Simulation summary

4H-SiC (P63mc), B on Si's site next to Mg on Si's site, 4H polytype, charge -1, spin 1, on the quasi-cubic site of Si and the quasi-cubic site of Si, about C1 symmetry, nucleus: C with 1 B at 1.78 Å and 3 Si at 1.88 to 1.90 Å, 2.63 Å from the atom with the most spin by r²SCAN on HSE06 geometries (remark: the ground state is unsure; in a test radical the isotropic part was over 25% off the all-electron value) -> isotropic HFCC for ¹³C 31.9 MHz, dipolar ¹³C hyperfine coupling constant T (A∥ = a_iso + 2T) 4.96 MHz
diamond (C), Cr substitutional (CrC), charge 0, spin 1, about Td symmetry, nucleus: C with 3 C at 1.50 to 1.51 Å and 1 Cr at 1.78 Å, 1.78 Å from the atom with the most spin, mean of 4 alike by DD-PBE0 on HSE06 geometries -> isotropic HFCC for ¹³C -17.7 MHz, dipolar ¹³C hyperfine coupling constant T (A∥ = a_iso + 2T) -0.42 MHz, N↑ − N↓ in the atom's Voronoi cell -0.024 electrons